crystal; space group; system; method; remark; result
loss of a C atom from CCHCHC* to the Al-terminated Ni2Al3(10-11) surface, leaving CHCHC* + C*; -; -; harmonic transition-state theory on optB88-vdW//rev-vdW-DF2; the same calculation in rev-vdW-DF2 missed its lab check on barriers; "log10 of the forward rate constant in s⁻¹ (200 °C) -1.1; log10 of the forward rate constant in s⁻¹ (300 °C) 1.4; log10 of the forward rate constant in s⁻¹ (400 °C) 3.1; log10 of the backward rate constant in s⁻¹ (300 °C, per site at unit coverages) -3.7"
non-crystalline In-Ga oxide of metal composition In:Ga = 1:2; -; mean spectrum of 8 random O atoms, defect-free, quenched sample 7, 1 eV broadening, energy scale calibrated to ZnO's measured peak; r2SCAN with a full core hole; "such values missed their lab check; a learned potential made the glass"; "onset of the O K-edge absorption (where the cross-section reaches 0.25 Mb) 532.45 eV; centroid of the O K-edge absorption (over 528 to 548 eV) 538.74 eV; peak energy of the O K-edge absorption (1st of 2 peaks) 534.4 eV; peak energy of the O K-edge absorption (2nd of 2 peaks) 538.0 eV"
HfZrO4; Pc; C on O's site next to C on O's site, polar orthorhombic phase, Hf and Zr in alternate (001) planes, charge +1, spin 1/2, on the O site with 2 Hf and 2 Zr at a mean 2.19 Å and the O site with 2 Hf and 2 Zr at a mean 2.19 Å, about C1 symmetry, nucleus: Zr with 6 O at 1.97 to 2.43 Å and 2 C at 2.28 to 2.32 Å, 2.28 Å from the atom with the most spin; r2SCAN on HSE06 geometries; "hardly checked against measurements for such a metal; this charge is never the stable one; the orbital term is left out, and may be large; the isotropic part lacks core polarization; in a test radical the isotropic part was over 25% off the all-electron value"; axial ⁹¹Zr hyperfine coupling b (A∥ = a + 2b) -6.13 MHz
free-standing α-Al2O3(0001) thin film (corundum, R-3c, 7 cation layers); -; indexed on a 4.8 × 4.8 × 13.0 Å cell, 2×2 cell, bare, doped with 1 In for Al per 78 Å² cell, dopants in the middle layers; r2SCAN on r2SCAN+rVV10 geometries; not checked against measurements; "solution energy (taking up bixbyite In2O3 and giving off corundum) 1.493 eV per In; magnitude of the change on doping in the vacuum-level step 0.21 eV"
ZB InP; -; (V_{In} + Se_{P}) complex, charge -1, spin 1/2, about Cs symmetry; DD-PBE0 on HSE06 geometries; -; "net spin on all the In atoms 0.04 electrons; net spin on all the P atoms 0.95 electrons; net spin on all the Se atoms 0.01 electrons"
clean Ge(001)-2×1; -; "reaction AsH2C(CH3)3(g) → AsHC(CH3)3* + H* (dissociative adsorption; AsHC(CH3)3 goes to the Ge atom and H to the Sn atom) at the two atoms of one dimer (bare Ge and bare Sn), 2.56 nm² cell"; r2SCAN+rVV10; -; "As-Ge distance at the transition state (a bond that the reaction forms) 2.45 Å; H-Sn distance at the transition state (a bond that the reaction forms) 2.08 Å; As-H distance at the transition state (a bond that the reaction breaks) 1.76 Å; lower bound on the transition state's imaginary frequency 592 cm-1"
SiH(NMe2)3 adsorbed on bare bixbyite In2O3(111); -; coverage 0.56 per nm², reacted: split into SiC6H18N3 (on In and O) and H (on O), 1 Si-H bond opened; RPBE-D3//r2SCAN+rVV10; "not checked against measurements; electrons probably enter the slab's conduction band, so it's sensitive to the cell and method; other products may be lower"; reactive adsorption energy from the gas (negative if exothermic) -3.62 eV
wurtzite AlN; P63mc; (V_{Al} + Mg_{Al}) complex, net spin 2 μB at charge 0 and 3 μB at charge -1; DD-r2SCAN; "the spin is unsure; may be a broken-symmetry spin state; the carrier changes its orbital on the way; such barriers missed their lab check, and real ones can be far lower"; "classical capture barrier from the configuration-coordinate curves (hole capture at charge -1) 0.73 eV; Marcus capture barrier (hole capture at charge -1) 0.90 eV"
solid C12H37B2N5Si2 (SMILES CN(C)B(N[Si](C)(C)C)N(B(N(C)C)N(C)C)[Si](C)(C)C); -; molecular crystal, space group P21/c, 4 formula units per primitive cell; rev-vdW-DF2; "this method missed its lab check on differences between like compounds; melting and decomposition are ignored; this functional's sublimation energies depend on the pseudopotentials"; "log10 of the vapor pressure in Pa (25 °C) -2.6; log10 of the vapor pressure in Pa (75 °C) 0.3; log10 of the vapor pressure in Pa (125 °C) 2.4; log10 of the vapor pressure in Pa (175 °C) 4.1; sublimation temperature at a vapor pressure of 1 Torr 390 K"
Zn,W co-doped antipolar orthorhombic Pbca ZrO2 with 6.25% Zn and 6.25% W on the cation sites; -; stress-free, one quasi-random Zr28Zn2W2O64 cell; PBEsol; not checked against measurements; "shortest edge of the pseudocubic cell 5.002 Å; middle edge of the pseudocubic cell 5.060 Å; longest edge of the pseudocubic cell 5.226 Å"
free-standing β-Ga2O3 (100) slab (C2/m phase) with 6 cation layers; -; indexed on a 12.2 × 3.0 × 5.8 Å cell, 2×1 cell, bare, doped with 1 Sc for Ga per 35 Å² cell, dopants in the outermost cation layer; PBEsol on r2SCAN+rVV10 geometries; not checked against measurements; "solution energy (taking up bixbyite Sc2O3 and giving off β-Ga2O3) 0.155 eV per Sc; change on doping in the vacuum-level step (face near the dopants minus far face) -0.31 eV"
Pt_3 cluster on monolayer MoTe2; -; lowest form found, unreacted with the surface; rev-vdW-DF2; "the same calculation in r2SCAN+rVV10 missed its lab check; the program warned about an electronic state"; binding energy per atom against free atoms (positive if bound) 3.80 eV
(2×2) phase of fcc-site O on Ir(111) at 1/4 ML coverage; -; "surface Ir atom (bonded to 9 Ir, and to N of the adsorbate; 1.2 Å below the adsorbate-free surface's top heavy atom) beside intact adsorbed NH, coverage 0.98 per nm²"; r2SCAN+rVV10; -; "shortest bond length Ir-Ir 2.69 Å; longest bond length Ir-Ir 2.78 Å; bond length Ir-N (to the adsorbate) 1.99 Å"
gaseous MnOBr; -; name: bromooxomanganese; binary-encounter-Bethe (BEB) theory on G0W0 levels//ωB97X-D3(BJ); "not checked against measurements; spin-contaminated"; "peak total electron-impact ionization cross section 9.17 Å²; electron energy at the peak of the ionization cross section 78 eV"
14.9 HCl nm⁻² on initially bare 4H-SiC(11-20); -; 1.07 nm² cell; r2SCAN+rVV10; a rebuilt layer, which a real surface needn't reach; "mean Bader charge (added H bonded to 1 C) 0.06 e; mean H-C bond length (added H bonded to 1 C) 1.087 Å"
a-CaMgSi2O6; -; one H2O molecule, at one cell's bottleneck, in a ring of 4 Ca, 1 Si and 5 O atoms, centred 1.83 Å from the nearest atom of the undisturbed glass, closest contact H to O 1.47 Å, at the transition state; r2SCAN+rVV10; "a learned potential made the glass; bonds of the glass change; for the intact gas, which may also react with the glass"; "harmonic wavenumber of the guest with the glass held still (highest mode) 3390 cm-1; harmonic wavenumber of the guest with the glass held still (2nd highest mode) 2830 cm-1; harmonic wavenumber of the guest with the glass held still (3rd highest mode) 1640 cm-1; harmonic wavenumber of the guest with the glass held still (4th highest mode) 1000 cm-1; harmonic wavenumber of the guest with the glass held still (5th highest mode) 830 cm-1; harmonic wavenumber of the guest with the glass held still (6th highest mode) 800 cm-1"
the product complex of the gas-phase ligand exchange ReCl5 + Al(CH3)3 → Re(CH3)Cl4 + Al(CH3)2Cl; -; triplet; PW6B95-D3(BJ)//ωB97X-D3(BJ); "not checked against measurements; strong spin-orbit coupling is left out"; enthalpy at 298 K relative to the separated reactants -189.2 kJ/mol
Ta2AlC; P63/mmc; Re interstitial migration; PBEsol on r2SCAN geometries; not checked against measurements; "migration barrier (within the (001) plane) 1.13 eV; upper bound on the migration barrier (in all three dimensions) 8.70 eV; solution energy at the highest saddle (against bulk Re) 3.49 eV"
gaseous SeO2; -; name: selenium dioxide; binary-encounter-Bethe (BEB) theory on G0W0 levels//ωB97X-D3(BJ); this method missed its lab check; peak total electron-impact ionization cross section 6.44 Å²
gaseous Si(NH2)(OMe)3; -; name: aminotrimethoxysilane; G0W0@ωB97X-D3(BJ)//ωB97X-D3(BJ); -; "binding energy of occupied level 1 (counted from the highest, with levels of like energy grouped) 10.1 eV; binding energy of occupied level 2 (counted from the highest, with levels of like energy grouped) 10.9 eV; binding energy of occupied level 3 (counted from the highest, with levels of like energy grouped) 11.3 eV; binding energy of occupied level 4 (counted from the highest, with levels of like energy grouped) 11.6 eV; binding energy of occupied level 5 (counted from the highest, with levels of like energy grouped) 11.9 eV; binding energy of occupied level 6 (counted from the highest, with levels of like energy grouped) 12.2 eV"
gas-phase protolysis Ti(N(CH3)2)2Cl2 + HCl → Ti(N(CH3)2)Cl3 + HN(CH3)2; -; -; PBE0-D3(BJ)//ωB97X-D3(BJ); the same calculation in ωB97M-V missed its lab check on transition metals' reaction enthalpies; reaction enthalpy at 298 K -49.7 kJ/mol
vacuum-separated ZrO2 (001) slab containing 6 cation layers and constructed from the monoclinic structure (space group P21/c); -; 2×1 cell, bare, doped with 2 La for Zr and 1 O vacancy per 54 Å² cell, dopants in the second cation layer; r2SCAN+rVV10; "not checked against measurements; includes a lasting rearrangement of the host"; "solution energy (taking up hexagonal La2O3 and giving off monoclinic ZrO2) -0.210 eV per La; change on doping in the vacuum-level step (face near the dopants minus far face) -0.51 eV"
Bi3SbTe6; R-3m; Se_{Te} defect, an ordered alloy, on the 3a site with 6 Bi neighbours at a mean 3.26 Å; DD-RSH-CAM; -; "distance from the Se atom to its nearest neighbour, Bi (charge 0) 3.15 Å; displacement of the Se atom from the lattice site (charge 0) 0.00 Å"
Br + Ga(C2H5)3 → HBr + Ga(C2H4)(C2H5)2 (abstraction, gas phase); -; -; transition-state theory with Eckart tunneling on PW6B95-D3(BJ)//ωB97X-D3(BJ); the pair may be trapped as a complex; "log10 of the rate constant in cm³ molecule⁻¹ s⁻¹ (100 °C, high-pressure limit) -11.6; log10 of the rate constant in cm³ molecule⁻¹ s⁻¹ (200 °C, high-pressure limit) -11.7; log10 of the rate constant in cm³ molecule⁻¹ s⁻¹ (300 °C, high-pressure limit) -11.7; log10 of the rate constant in cm³ molecule⁻¹ s⁻¹ (400 °C, high-pressure limit) -11.6"
Rh(acac)(CO)2 adsorbed on Si-precovered Rh(211) (4.5 Si/nm²); -; 1.78 nm² cell, acac: acetylacetonate; rev-vdW-DF2; -; "longest C-O bond length within the adsorbate 1.45 Å; Rh-O bond length within the adsorbate 2.18 Å; longest Rh-C bond length within the adsorbate 2.16 Å"
CdF2(111) slab; -; reaction Cd* + 2 F* + HI(g) → Cd vacancy + CdFI(g) + HF(g) at a top Cd atom (originally bonded to 7 F), 1.50 nm² cell; r2SCAN+rVV10; this method missed its lab check on which materials etch; overall reaction energy per atom removed 3.50 eV
A-La2O3; -; Mn_{La} defect, charge +1, spin 3/2, about Cs symmetry, nucleus: O with 1 Mn at 1.83 Å and 3 La at 2.54 to 2.61 Å, 1.83 Å from the atom with the most spin; HSE06; this charge is never the stable one; net p spin on the atom (in its PAW sphere) 0.039 electrons
wurtzite BeO; P63mc; Gd on Be's site; r2SCAN with HSE06 band edges; "an unsure finite-size correction; the host's gap may be too narrow; the carriers probably lie mostly on the host's atoms; this method missed its lab check; 4f levels left out"; "transition level above valence band (-2/-3) 8.98 eV; transition level below conduction band (-2/-3) 0.58 eV"
a single B adatom on Ni(111); -; -; r2SCAN+rVV10; "not checked against measurements; the program warned about an electronic state"; adsorption energy from the free atom (negative if bound) -5.768 eV
rutile SnO2; P42/mnm; Ca on Sn's site, net spin 2 μB at charge +2 and 3 μB at charge +1, in a metastable form at charge +2; DD-r2SCAN; "may be a broken-symmetry spin state; the spin is unsure"; "mass-weighted displacement ΔQ between the charge states (+2/+1) 3.15 amu^½ Å; largest displacement of an atom between the charge states (+2/+1) 0.16 Å"
ZrSiO4; I41/amd; (H_{i} + V_{O}) complex, charge -2, C1 symmetry, local vibrational mode: the only one, mainly a stretch of Zr-H; RPBE at r2SCAN's lattice; -; harmonic wavenumber (96-site cell, one k-point) 1627 cm-1
zinc-blende GaAs; F-43m; Zn on Ga's site next to a vacancy of As, in its lowest form at each charge; r²SCAN; -; "lowest principal value of the elastic dipole (positive if it expands the crystal) (charge +2, Fermi level at the valence band top) 7.1 eV; middle principal value of the elastic dipole (positive if it expands the crystal) (charge +2, Fermi level at the valence band top) 9.8 eV; highest principal value of the elastic dipole (positive if it expands the crystal) (charge +2, Fermi level at the valence band top) 9.8 eV"